GGA-PBEsol run on Ca4TeO3 (Pm-3m) finished: transverse speed of sound in a polycrystal = 3.612 km/s, elastic Debye temperature = 443.9 K
GGA-PBEsol run on Sc2TiO (P6_3/mmc, hexagonal) finished: lowest optical phonon at the zone centre (negative if imaginary) = 70.55 cm⁻¹
GGA-PBEsol run on Sr2GeSe3 (P-3m1, trigonal) finished: volume = 27 Å³/atom
GGA-PBEsol run on PtSbTe (Pmn2_1, orthorhombic) finished: volume = 25 Å³/atom
DFT-LDA run on Sc3MoRu2 (P4/mmm, tetragonal) finished: density of states within about 0.2 eV of the Fermi level = 0.950 states/eV per atom
HSE run on NbAg2Au2 (Cm) finished: longitudinal speed of sound in a polycrystal = 3.778 km/s, transverse speed of sound in a polycrystal = 1.646 km/s, elastic Debye temperature = 213.9 K
LC-ωPBE run on SrCd3S4 (P4/mmm, tetragonal), cell parameters taken from SrCa3S4 finished: calculated band gap = 5.9 eV
HISS run on zirconium dioxide (ZrO2) (Pbca, orthorhombic), cell parameters taken from SnO2 finished: calculated band gap = 6.5 eV; vs experiment: ZrO2 (phase not stated): band gap = 5.8 eV (gate oxide)